{"formula": "P at the coincidence interface of Ir(111) with β-Si3N4(0001)", "case": "most stable site, one solute atom per 1.60 nm², matched at 25:3 surface cells, rotated by 30°, Si3N4 strained by 3.2% and 3.2%", "xc": "r²SCAN", "remark": "an idealized interface, with no sites tried inside the Si3N4", "minimum P-Ir distance from the solute [Å]": 2.24, "minimum P-Si distance from the solute [Å]": 2.60, "minimum P-N distance from the solute [Å]": 2.75, "q_Bader of the P solute [e]": 0.22, "magnetic moment of the P solute (Hirshfeld) [Bohr magnetons]": 0.00, "Voronoi polyhedral volume of the P solute atom [Å3]": 15.0}
{"formula": "Σ3 (111)[1-10] symmetric tilt CSL boundary in CsCl-type IrAl with Ir substituted by P", "case": "most energetically favourable site, 1 impurity atom per 0.62 nm²", "xc": "r²SCAN", "minimum P-Ir distance from the solute [Å]": 2.25, "minimum P-Al distance from the solute [Å]": 2.66, "q_Bader of the P solute [e]": -1.04, "Voronoi polyhedral volume of the P solute atom [Å3]": 15.6}
{"formula": "P dopant at the coincident-lattice interphase boundary between Ir(111) and body-centred cubic Ta(110)", "case": "minimum-energy site, one solute / 0.77 nm², 6:5 surface supercell match, θ = 19.5°, Ta strains 0.8% and -1.3%", "xc": "r²SCAN", "remark": "an idealized interface, with no sites tried inside the Ta", "minimum P-Ir distance from the solute [Å]": 2.33, "minimum P-Ta distance from the solute [Å]": 2.48, "q_Bader of the P solute [e]": -0.04, "Voronoi polyhedral volume of the P solute atom [Å3]": 13.3}